{"compound": "amorphous In-Ga oxide (In:Ga = 1:2)", "system": "Ga atom (bonded to 4 O; 3.67 Å from the defect) at interstitial H (charge -1; as H on metal; nearest metals Ga at 1.5 Å, Ga at 2.8 Å, Ga at 3.0 Å, Ga at 3.3 Å and In at 3.4 Å)", "method": "LAK on r2SCAN geometries", "remark": "such values missed their lab check; a learned potential made the glass; usually not the lowest form at this charge", "NQCC C_Q for Ga-71 [MHz]": 7.9}
{"compound": "non-crystalline Ga₂O₃", "system": "Ga atom (bonded to 4 O at 1.79 to 1.88 Å), defect-free quenched configuration #8", "method": "LAK on r2SCAN geometries", "remark": "such values missed their lab check; a learned potential made the glass; the sign means little, as η is near 1", "NQCC C_Q for Ga-71 [MHz]": 12.6}
{"compound": "a-Ga-Zn-O (cation ratio Ga:Zn = 2:1)", "system": "Ga atom (bonded to 4 O; 2.71 Å from the defect) at interstitial H (charge -1; as H on metal; nearest metals Ga at 1.6 Å, Ga at 2.7 Å, Zn at 3.0 Å, Zn at 3.0 Å and Ga at 3.1 Å)", "method": "LAK on r2SCAN geometries", "remark": "such values missed their lab check; a learned potential made the glass; usually not the lowest form at this charge; the sign means little, as η is near 1", "NQCC C_Q for Ga-71 [MHz]": 16.5}
{"compound": "amorphous phase of In-Ga-Zn-O with 1:4:1 cation stoichiometry", "system": "Ga atom (bonded to 4 O; 3.82 Å from the defect) at an O vacancy holding one H (charge -1; as H on metal; the missing O was bonded to 2 Ga and 1 Zn; nearest metals Ga at 1.5 Å, Ga at 1.5 Å, Zn at 2.1 Å, Zn at 3.5 Å and Zn at 3.6 Å)", "method": "r2SCAN", "remark": "such values missed their lab check; a learned potential made the glass; metals trap two of the electrons, and in HSE06 such forms are almost never as stable as charge +1", "NQCC C_Q for Ga-71 [MHz]": 21.7, "quadrupolar asymmetry parameter ηQ": 0.35}
{"compound": "a-Ga-Zn-O (cation ratio Ga:Zn = 1:1)", "system": "Ga atom (bonded to 4 O; 3.21 Å from the defect) at an O vacancy (charge +2; the missing O was bonded to 2 Ga and 2 Zn; nearest metals Ga at 2.2 Å, Zn at 2.4 Å, Zn at 2.5 Å, Ga at 2.6 Å and Ga at 3.2 Å)", "method": "LAK on r2SCAN geometries", "remark": "such values missed their lab check; a learned potential made the glass", "NQCC C_Q for Ga-71 [MHz]": 13.1}
{"compound": "a-Ga-Zn-O (cation ratio Ga:Zn = 5:1)", "system": "Ga atom (with a share of the trapped electrons; neighbours O at 1.85, 1.94, 2.01 and 2.19 Å; nearest metal Ga at 2.49 Å; 1.51 Å from the defect) at an O vacancy (charge 0; the missing O was bonded to 3 Ga; nearest metals Ga at 1.5 Å, Ga at 1.5 Å, Ga at 2.0 Å, Ga at 3.2 Å and Zn at 3.3 Å)", "method": "r2SCAN", "remark": "such values missed their lab check; a learned potential made the glass", "NQCC C_Q for Ga-71 [MHz]": -29.1, "quadrupolar asymmetry parameter ηQ": 0.41}
{"compound": "a-In-Ga-O (cation ratio In:Ga = 1:5)", "system": "Ga atom (bonded to 4 O; 3.74 Å from the defect) at an O vacancy holding two H (charge +2; as one H on metal and a hydroxyl; the missing O was bonded to 3 Ga; nearest metals Ga at 1.9 Å, Ga at 1.9 Å, Ga at 3.1 Å, Ga at 3.8 Å and Ga at 3.9 Å)", "method": "LAK on r2SCAN geometries", "remark": "such values missed their lab check; a learned potential made the glass", "NQCC C_Q for Ga-71 [MHz]": 32.1}
{"compound": "amorphous phase of In-Ga-Zn-O with 2:3:1 cation stoichiometry", "system": "Ga atom (bonded to 4 O at 1.80 to 1.91 Å) (the higher in coupling of 2 such), defect-free quenched configuration #4", "method": "LAK on r2SCAN geometries", "remark": "such values missed their lab check; a learned potential made the glass", "NQCC C_Q for Ga-71 [MHz]": -11.7}
{"compound": "a-In-Ga-O (cation ratio In:Ga = 2:1)", "system": "Ga atom (bonded to 5 O at 1.86 to 2.08 Å) (the lower in coupling of 2 such), defect-free quenched configuration #4", "method": "r2SCAN with semicore states", "remark": "such values missed their lab check; a learned potential made the glass", "NQCC C_Q for Ga-71 [MHz]": -27.3}
{"compound": "amorphous phase of In-Ga-Zn-O with 3:2:1 cation stoichiometry", "system": "Ga atom (bonded to 4 O; 2.79 Å from the defect) at interstitial H (charge +1; as a hydroxyl; nearest metals In at 2.6 Å, In at 2.7 Å, In at 2.7 Å, Ga at 2.8 Å and In at 3.0 Å)", "method": "HSE06 on r2SCAN geometries", "remark": "such values missed their lab check; a learned potential made the glass", "NQCC C_Q for Ga-71 [MHz]": 23.8}
{"compound": "a-InGaZnO₄ obtained at a quenching rate of 3 K ps⁻¹", "system": "Ga atom (bonded to 4 O; 2.26 Å from the defect) at an O vacancy holding two H (charge +2; as one H on metal and a hydroxyl; the missing O was bonded to 2 In and 2 Zn; nearest metals In at 2.1 Å, In at 2.1 Å, Zn at 2.2 Å, Zn at 2.5 Å and Ga at 3.4 Å)", "method": "HSE06 on r2SCAN geometries", "remark": "such values missed their lab check; a learned potential made the glass", "NQCC C_Q for Ga-71 [MHz]": 22.3}
{"compound": "amorphous phase of In-Ga-Zn-O with 1:3:2 cation stoichiometry", "system": "Ga atom (bonded to 4 O; 3.56 Å from the defect) at an O vacancy holding one H (charge -1; as H on metal; the missing O was bonded to 2 Ga and 1 Zn; nearest metals Ga at 1.5 Å, Ga at 1.7 Å, Zn at 2.3 Å, Ga at 3.2 Å and Ga at 3.3 Å)", "method": "HSE06 on r2SCAN geometries", "remark": "such values missed their lab check; a learned potential made the glass; metals trap two of the electrons, and in HSE06 such forms are almost never as stable as charge +1", "NQCC C_Q for Ga-71 [MHz]": -8.4}